Simulation summary

formula; case; functional; remark; result
thermal ALD of Co on Co(0001) using CoCl2 and Si2H6; doses: 10 Pa for 2 s then 100 Pa for 10 s, with 5 s purges; a mean-field microkinetic model on rev-vdW-DF2 (worse than guessing on published processes); "this model missed its lab check; growth may be false or begin too cold, as the functionals may put it too far downhill; some by-products' volatility is assumed; self-limited growth"; net Co growth per cycle (300 °C) 19 atoms/nm²
thermal ALD of CoSi2 on Si-terminated CoSi2(111) from CoCp(CO)2, then SiCl4, then H2; doses: 10 Pa for 2 s then 100 Pa for 10 s then 100 Pa for 10 s, with 5 s purges; a mean-field microkinetic model on r²SCAN+rVV10//rev-vdW-DF2 (worse than guessing on published processes); "this model missed its lab check; growth from the precursor alone may be false; the model has no sink for the precursor's carbon, so any that stays limits growth; no growth of CoSi2, with solid C favoured; that may be false, as this functional puts deposition too far uphill"; "net Co growth per cycle (200 °C) 0.00 atoms/nm²; net Si growth per cycle (200 °C) 0.00 atoms/nm²; net Co growth per cycle (300 °C) 0.041 atoms/nm²"